DFT results

Q: What does r2SCAN give for triclinic Pt$_7$AuO$_{16}$ (platinum gold oxide) in P$\bar{1}$, #2?
A: The mean atomic volume is 10.9 Å³/atom.

Q: What does PBEsol give for Si: the Si(001) surface with 2 B and 4 H added, structure 40bba9?
A: The energy relative to the initial configuration is -0.39 eV.

Task: estimate the r²SCAN+rVV10 result for yellow-phase caesium tin iodide in Pnma, #62.
Answer: E$_{form}$ -1.07 eV/atom

Q: What does PBE give for the (111) face of full-Heusler Ga$_2$IrLi?
A: The surface energy per unit area is 0.82 J m⁻².

Experiment gives Al2O3 (R-3c) a shear modulus of 162 GPa (isotropic average) and a Young's modulus of 380 GPa (FP fiber).
Q: What does r2SCAN give for sapphire (aluminum(III) oxide)?
A: The modulus of elasticity in shear is 165 GPa and the elastic modulus is 407 GPa.

Task: estimate the r2SCAN result for the (001) face of orthorhombic BaSrMgGe$_2$ (barium strontium magnesium germanide) in Amm2, #38.
Answer: surface energy per unit area 0.25 J m⁻²

Q: What does PBEsol give for AlN: AlN with 2 C and 1 H added, structure 834f3e?
A: The energy relative to the initial configuration is -3.60 eV.

Task: estimate the PBE result for the Rh(111) surface at a temperature of 135 °C and a pressure of 100 Pa (remark: counted from water less hydrogen).
Answer: energy of O* 0.68 eV

Q: What does r²SCAN+rVV10 give for trigonal TiH$_2$P$_2$O$_6$ in P$\bar{3}$, #147?
A: The E$_{form}$ is -2.19 eV/atom.

Task: estimate the r2SCAN result for orthorhombic BaY$_2$NiO$_5$ (barium yttrium nickel oxide) in Immm, #71.
Answer: area-averaged γ of the equilibrium crystal shape (ECS) 1.16 J m⁻², Wulff shape flatness 1.01, sphericity of the Wulff shape 0.93 and 5 nm particle formation energy -2.929 eV/atom

Q: What does PBE give for C15 Os$_2$Ce?
A: The mean atomic volume is 18.5 Å³/atom.

Task: estimate the HSE06 result for Ba4GeAs4 in P-43n.
Answer: theoretical smallest valence-to-conduction band separation at the same k-point 1.47 eV

Q: What does r²SCAN+rVV10 give for hexagonal Th-Co compound Th$_7$Co$_3$ in P6$_3$mc, #186?
A: The E$_{form}$ is -0.14 eV/atom.

Task: estimate the r2SCAN result for tetragonal Pd-Sn compound Pd$_4$Sn in I4/m, #87.
Answer: mean atomic volume 15.8 Å³/atom

Task: estimate the r2SCAN result for trigonal Eu$_2$SF$_2$ in P$\bar{3}$m1, #164.
Answer: D$_{calc}$ 6.22 g/cm³, energy relative to competing phases 19 meV/atom and cohesive energy E$_c$ 5.23 eV/atom

Q: What does r²SCAN+rVV10 give for trigonal Cu$_2$B$_3$N$_3$I$_2$ in P321, #150?
A: The theoretical energy gap is 1.60 eV.

Q: What does r2SCAN give for the (130) face of orthorhombic La-Ni-In compound La$_2$Ni$_2$In in Cmmm, #65 (ISPIN = 1)?
A: The WF is 3.63 eV.

Task: estimate the r²SCAN+D4 result for orthorhombic niobium dioxide fluoride in Pma2, #28.
Answer: E$_{form}$ -3.09 eV/atom

Q: What does PET-OMat corrected by r²SCAN, by classical dynamics give for SrUO4 in R-3m (element: O, temperature: 1200, vacancies: 2)?
A: The base-10 logarithm of the oxygen tracer diffusivity D* (or its upper bound) at 1200 K and 2% vacancies on the O sublattice, by MD using a DFT-corrected machine-learning potential is -5.68 cm²/s and the log₁₀ σ_O (ionic, 1200 K, 2% of O sites vacant, value or upper limit) is 0.31 log₁₀ of S/cm.

Task: estimate the r²SCAN+rVV10 result for the (110) face of tetragonal Ca-Au compound CaAu$_2$ in I4/mmm, #139.
Answer: WF 3.27 eV

Task: estimate the PBEsol result for the cation-first AlP/Ga$_3$InAs$_4$ interface with Ga$_3$InAs$_4$ under +1% strain.
Answer: absolute barrier strain 6.48 %

Q: What does r2SCAN give for orthorhombic MgZr$_2$N$_3$ (magnesium zirconium nitride) in Immm, #71?
A: The D$_{calc}$ is 5.94 g/cm³, the energy relative to competing phases is 14 meV/atom, the cohesive energy E$_c$ is 6.30 eV/atom and the DOS at E$_F$ is 0.20 per eV per atom.

Task: estimate the r²SCAN+rVV10 result for Li2TiCl6 in C2/m.
Answer: E$_{form}$ -2.00 eV/atom

Task: estimate the HSE (33% exact exchange) defect energies in mass action result for SnS with 10^18.53 thallium dopant atoms per cubic centimetre, synthesized at 400 °C with the anion share set to 1.
Answer: log10 of the hole concentration in cm⁻³ 18.80, log10 of the compensating charge concentration in cm⁻³ 13.33 and thermodynamic supersaturation -0.198 eV